First-principles data

B6Ge in R-3m, #166
functional: r2SCAN
average DOS within approximately ±0.4 eV of the Fermi level: 0.108 states/eV per atom

Hf2PdSb3 in P-4m2
functional: PBEsol
average DOS within approximately ±0.4 eV of the Fermi level: 0.527 states/eV per atom
highest Γ-point phonon frequency of the simulation cell: 193.4 1/cm